Calculated properties

monoclinic Lu₂C₃N₆ [C2/m] / r²SCAN / ρ 5.895 g/cc / avg. NN distance r_NN 1.414 Å / a 14.04 Å / lattice parameter b 3.672 Å / c lattice constant 5.161 Å / conventional-cell β 95.81 deg
rhombohedral CsLuSSe [R3m] / r²SCAN / ρ 5.866 g/cc / avg. NN distance r_NN 2.947 Å / a 4.073 Å / c lattice constant 24.76 Å / average Lu-site bond length (6 nearest neighbors) 2.785 Å